Calculated properties

## Ir2MnTe6 (space group C2/m), (010)-oriented surface, t_film = 5.9 Å
PBEsol results
DOS near EF (about ±0.2 eV): 0.547 states/eV per atom
spin polarization ratio near the Fermi energy: -10.30 %
maximum spin magnetic moment on a single atom: 3.462 μ_B

## TaPt3Ni (space group C2/c), (110) surface, 8.5 Å film
r2SCAN results
DOS near EF (about ±0.2 eV): 0.876 states/eV per atom

## Ni5Si, (010) film, roughly 11 angstroms thick
HSE12s results
DOS near EF (about ±0.2 eV): 0.193 states/eV per atom
spin polarization ratio near the Fermi energy: 10.07 %
maximum spin magnetic moment on a single atom: 0.969 μ_B

## TaMnCo2 (space group Fm-3m), (110)-oriented surface, t_film = 8.3 Å
vdW-DF-C09 results
DOS near EF (about ±0.2 eV): 0.849 states/eV per atom
spin polarization ratio near the Fermi energy: -3.77 %
maximum spin magnetic moment on a single atom: 3.528 μ_B

## TiV6Mo5, (010) film, about 13 Å thick ({110} on the underlying cubic axes), with Ta for the outermost V
PBEsol results
DOS near EF (about ±0.2 eV): 1.028 states/eV per atom

## TaRuRhGe (space group I-4m2), (100)-oriented surface, t_film = 8.0 Å
r²SCAN+D3(BJ) results
DOS near EF (about ±0.2 eV): 0.697 states/eV per atom

## Pd8AuSn2 (space group Immm), (001)-oriented surface, t_film = 17.9 Å
SG4 results
DOS near EF (about ±0.2 eV): 0.489 states/eV per atom

## Mg4Cu5Zn (space group P4/mmm), (110) surface, 8.7 Å film
PBEsol results
DOS near EF (about ±0.2 eV): 0.387 states/eV per atom